Simulation summary

| Crystal | Space group | System | Theory | Remark | Valence band maximum below the vacuum level [eV] |
|---|---|---|---|---|---|
| Ca₂AlGeAs(010) | #11 | t_film = 12.7 Å | EV93 | - | 3.36 |
| Pb4CdS5 | I4 | (110) surface, 19.4 Å film | r2SCAN+rVV10+SOC | - | 4.72 |
| NaP | - | (001)-oriented slab, thickness ~10 Å, K replacing the outermost Na atoms | DFT-LDA | - | 1.94 |
| HfPt₂Se₃Te₃ | #8 | two-dimensional (2D) nanosheet, 1 layer thick | EV93 | doubtful | 4.21 |
| SnGe₄C(010) | #8 | t_film = 7.6 Å | r2SCAN meta-GGA | - | 4.62 |
| ScAsS | P4/nmm | (100) surface, 10.9 Å film | SCAN+rVV10 | - | 5.12 |
| InAl₄PSb₄(100) | #82 | t_film = 14.4 Å | HSEsol | - | 5.30 |
| K2MgH3F | Immm | (001) surface, 13.3 Å film | HSE06 hybrid DFT | - | 4.25 |